Calculated properties

Pd4Ti2ZrAs4 in Pm, #6 was studied in r²SCAN, where its ρλ along the worst axis equals 249 ×10⁻¹⁶ Ω m².
Within r2SCAN+rVV10, LaGeBi in Cmcm is found to have a ρλ along the worst axis of 86.7 ×10⁻¹⁶ Ω m².
Within r²SCAN, Sn3Ni12Nb in P4/mmm, #123 is found to have a ρλ along the worst axis of 117 ×10⁻¹⁶ Ω m².
Within r²SCAN, MnW2Ti2 in I4/mmm, #139 is found to have a ρλ along the worst axis of 15.5 ×10⁻¹⁶ Ω m² and a spin polarization P of the electric current of -21 %.
Within r²SCAN, GaFe2Sc2 in Immm, #71 is found to have a ρλ along the worst axis of 29.4 ×10⁻¹⁶ Ω m².
Rh2Ca3Si2 in Pbcm, #57 was studied in r²SCAN, where its ρλ along the worst axis equals 131 ×10⁻¹⁶ Ω m².
Ta7P4 in C2/m, #12 was studied in r²SCAN, where its ρλ along the worst axis equals 24.9 ×10⁻¹⁶ Ω m².
Within r²SCAN, Ti3Ge in Cmcm is found to have a ρλ along the worst axis of 41.3 ×10⁻¹⁶ Ω m².
La3Cu3Au2 in Cmcm was studied in r²SCAN, where its ρλ along the worst axis equals 28.5 ×10⁻¹⁶ Ω m².
Within r²SCAN, MnTi6Sb2 in P-62m, #189 is found to have a ρλ along the worst axis of 86.5 ×10⁻¹⁶ Ω m².
Tl4Pd2SrBa in Amm2, #38 was studied in r²SCAN, where its ρλ along the worst axis equals 23.2 ×10⁻¹⁶ Ω m².
Within r²SCAN, Ga8Au3Mg3 in Immm, #71 is found to have a ρλ along the worst axis of 26.9 ×10⁻¹⁶ Ω m².
Within r²SCAN, LaZnIn3 in I4mm is found to have a ρλ along the worst axis of 62.9 ×10⁻¹⁶ Ω m².
ZrTi2Al4 in I4/mmm was studied in r²SCAN, where its ρλ along the worst axis equals 20.4 ×10⁻¹⁶ Ω m².
Y6IrAg5 in Cmmm was studied in r²SCAN, where its ρλ along the worst axis equals 18.2 ×10⁻¹⁶ Ω m².
Within r²SCAN, PtRh2Ni6La3 in R-3m, #166 is found to have a ρλ along the worst axis of 24.3 ×10⁻¹⁶ Ω m² and a spin polarization P of the electric current of 8 %.
ZnMn2Ge in P4/mmm, #123 was studied in r²SCAN, where its ρλ along the worst axis equals 28.0 ×10⁻¹⁶ Ω m².
Within r²SCAN, Sr2Pd3Zn in P63/mmc is found to have a ρλ along the worst axis of 25.2 ×10⁻¹⁶ Ω m².
Within r²SCAN, FeMg2Ge2 in C2/m, #12 is found to have a ρλ along the worst axis of 43.7 ×10⁻¹⁶ Ω m².
CaMgAu2Al2 in P-3m1 was studied in r²SCAN, where its ρλ along the worst axis equals 31.4 ×10⁻¹⁶ Ω m².
La3P2 in P-3m1, #164 was studied in r2SCAN+rVV10, where its ρλ along the worst axis equals 70.6 ×10⁻¹⁶ Ω m² and its spin polarization P of the electric current equals -14 %.
Within r²SCAN, Sc3ZrPd4 in R-3m is found to have a ρλ along the worst axis of 11.7 ×10⁻¹⁶ Ω m².
Within r²SCAN, AuAg3Pt3 in P63/m, #176 is found to have a ρλ along the worst axis of 20.0 ×10⁻¹⁶ Ω m².
Within r²SCAN, Ta2Nb in P-3m1 is found to have a ρλ along the worst axis of 5.96 ×10⁻¹⁶ Ω m².
Co5Ti7Zr in Imm2, #44 was studied in r²SCAN, where its ρλ along the worst axis equals 35.5 ×10⁻¹⁶ Ω m².
Within r²SCAN, CoLu3 in Pnma, #62 is found to have a ρλ along the worst axis of 47.2 ×10⁻¹⁶ Ω m².
Within r²SCAN, Fe3Zn22 in C2/m is found to have a ρλ along the worst axis of 24.9 ×10⁻¹⁶ Ω m² and a spin polarization P of the electric current of 73 %.
InAgEu in Imm2, #44 was studied in r²SCAN, where its ρλ along the worst axis equals 55.7 ×10⁻¹⁶ Ω m².
Within r²SCAN, PtPd3Y4 in Pmm2, #25 is found to have a ρλ along the worst axis of 29.4 ×10⁻¹⁶ Ω m².
Within r²SCAN, GaInSc4O in Cmcm, #63 is found to have a ρλ along the worst axis of 82.0 ×10⁻¹⁶ Ω m².
Fe2RhPt5 in Pbam was studied in r²SCAN, where its ρλ along the worst axis equals 10.7 ×10⁻¹⁶ Ω m² and its spin polarization P of the electric current equals 34 %.
Within r²SCAN, Zn2RhSc in I4/mmm, #139 is found to have a ρλ along the worst axis of 18.3 ×10⁻¹⁶ Ω m².